Simulation summary

PBEsol, with the gap widened to HSE06's predicts that Ba2SnSe2S2 (Ama2) has an electronic part of the relative permittivity after widening the bandgap to that of HSE06 of 5.0 and an ε$_{static}$ (E$_g$ widened to the HSE06 value) of 11.6.
strained cells' levels (r²SCAN, without spin-orbit coupling) predicts that In$_5$TlS$_7$ (P2$_1$/m) (temperature: 900, bands: hse06, carriers: holes, doping: 19) has a hole deformation potential of 3.2 eV.
r2SCAN predicts that a (211)-oriented C15 Fe$_2$Zr surface has a surface energy per unit area of 2.5 J m-2.
r2SCAN gives GaPdSm (Pnma) a volume per atom of 20 Å3/atom.
r2SCAN gives ScLaGe$_2$O$_7$ (P2$_1$/c) a K$_0$ of 106 GPa.
r²SCAN+rVV10 gives a (101)-oriented AuPS$_4$ surface (P$\bar{1}$) a surface energy per unit area of 0.1 J m-2.
r²SCAN+rVV10 gives a (111)-oriented cubic Pm$_2$O$_3$ surface a surface energy per unit area of 1.1 J m-2.
r²SCAN+rVV10 gives the (11-24) surface of Ca3(BO3)P (P63/mmc) a surface energy per unit area of 1.1 J m-2.
r²SCAN+rVV10 predicts that Ga$_3$CuP$_2$Se$_2$ (P$\bar{4}$m2) has a ΔH$_f$ of -0.5 eV atom⁻¹.
r2SCAN predicts that Hf$_3$ScO (Pm$\bar{3}$m) has a D$_{calc}$ of 10.79 g/cm3, an energy relative to competing phases of 239 meV atom⁻¹, an E$_{coh}$ per atom of 6.24 eV atom⁻¹ and a DOS at the Fermi level of 1.06 per eV per atom.
r²SCAN+rVV10 gives a (100)-oriented In$_4$IrLi$_3$ surface (I4/mmm) a vacuum work function of 3.8 eV.
r2SCAN predicts that SrGa4 (I4/mmm) has a ΔH$_f$ of -0.5 eV atom⁻¹.